Calculated properties

## RbCdCl3 [P63/mmc]
r²SCAN results
density: 3.465 g/cm³
mean distance to the nearest neighbour: 2.828 Å
lattice constant a: 7.215 Å
lattice constant c: 6.467 Å
mean distance from the Rb site to its 12 nearest neighbours: 3.728 Å